amorphous HfO$_{2}$ film surface with an areal OH density of 6.7/nm², reaction O-H* + Hf(MeCp)2Me2 → O-Hf(MeCp)Me2* + MeCpH (Hf(MeCp)2Me2 = dimethylbis(methylcyclopentadienyl)hafnium) at a full inhibitor layer of acetylacetone (enol) (bound by Hacac + OH* → C5H7O2* + H2O; 3.3 per nm²), less one molecule per cell,, 1.19 nm² surface unit cell, gas-phase pressure of 10 Pa; transition-state theory on rev-vdW-DF2//r2SCAN+rVV10 (remark: not checked against measurements; from a constrained structure, not a true saddle; one patch of a glass that a learned potential made; with estimated vibrations); log10 of the rate constant from the adsorbed state in s⁻¹ at 250 °C: -27.1
pristine W(110), reaction [C4H9S]* + MoCl5 → Cl* + [C4H9S]MoCl4 at a full inhibitor layer of butanethiol (bound by BuSH → C4H9S* + ½ H2; 6.1 per nm²), 1.48 nm² surface unit cell, gas-phase pressure of 10 Pa; transition-state theory on r2SCAN+rVV10 (remark: not checked against measurements; each molecule is taken to wait as the bound ion; from a constrained structure, not a true saddle; the adsorbed precursor is ionized, so this holds only at about one per cell; the top may be a constrained point on the way into the layer; with estimated vibrations); Arrhenius activation energy referenced to the adsorbed state at 400 °C: 2.69 eV; log10 of the prefactor of the reaction from the adsorbed state in s⁻¹ at 400 °C: 11.8; log10 of the rate constant from the adsorbed state in s⁻¹ at 400 °C: -8.4
bare NiSi(010) slab cut from the Pnma cell with b as its shortest edge, reaction Hf(NMe2)4 → C8H23HfN4* + H* (by C-H scission; Hf(NMe2)4 = tetrakis(dimethylamido)hafnium), 1.13 nm² of surface per supercell; RPBE//r2SCAN+rVV10 (remark: r2SCAN+rVV10 missed its lab check on barriers; crowded by its periodic images; the slab has a lower form); transition-state energy relative to the adsorbed state: 1.59 eV; saddle-point energy relative to the isolated reactants: 1.47 eV
β-Si3N4(0001) with 6.0 Cl and 6.0 NH per nm², reaction N-H* + HfCl4 → N-HfCl3* + HCl, 1.50 nm² cell; optB88-vdW//r2SCAN+rVV10 (remark: r2SCAN+rVV10 missed its lab check on barriers; a lower path may exist); transition-state energy relative to the adsorbed state: 3.63 eV; saddle-point energy relative to the isolated reactants: 3.19 eV